DFT results

HSE06 hybrid DFT gives a Ge dangling bond bonded to two Si atoms and one Ge atom near the interface between SiO2 and fully relaxed Si0.5Ge0.5(001) (1.4 Å into the Si0.5Ge0.5 from interface 1, total charge 0, reaction: Ge-Cl + H2O → Ge-OH + HCl) (remark: one path at one site in one model; more than one step, with one saddle converged; not checked against measurements) an energy of the transition state relative to the neutral passivated site alone and H2O in the gas of 1.16 eV.
r2SCAN meta-GGA predicts that a Ga dangling bond (backed by three N) near the interface of SiO2 on the polar faces of Al0.25Ga0.75N (0.6 Å into the Al0.25Ga0.75N from interface 1, the metal face, (0001), of Al0.25Ga0.75N against SiO2, total charge 0, reaction: among the atoms of Ga-H + H2O, a step that breaks Ga-H, Ga-O and O-H and forms Al-O, Ga-O and H-H) (remark: one path at one site in one model; a more direct path may be much lower; may include a change elsewhere in the stack; not checked against measurements) has an energy of the transition state relative to the neutral passivated site alone and H2O in the gas of -0.38 eV.